La3 Rh4 Zn7 (space group #12)
functional: r2SCAN
E_form: -0.56 eV atom⁻¹